First-principles data

Within PBEsol on HSE06 geometries, an Ir_i center in m-HfO2 (charge +2, spin 1/2, about Ci symmetry, nucleus: Ir with 4 O at 2.01 to 2.03 Å and 2 Hf at 2.58 Å, part of the defect and with the most spin) (remark: transition-metal guests' couplings missed their lab check; the orbital term is left out, and may be large; the isotropic part lacks core polarization) is found to have an anisotropic ¹⁹³Ir hyperfine constant b (A∥ = a + 2b) of 15.9 MHz. Within DFT-HSE06, an Ir_Al center in α-Al2O3 (charge +1, spin 1/2, about C3 symmetry, nucleus: Ir with 6 O at 1.97 to 1.99 Å, part of the defect and with the most spin) (remark: transition-metal guests' couplings missed their lab check; the orbital term is left out, and may be large; the isotropic part lacks core polarization; in a test radical the isotropic part was over 25% off the all-electron value) is found to have an anisotropic ¹⁹³Ir hyperfine constant b (A∥ = a + 2b) of 22.7 MHz.